First-principles data

* Mn$_{4}$CoBi$_{2}$ [I4/mcm]: r2SCAN energy of formation -0.03 eV/atom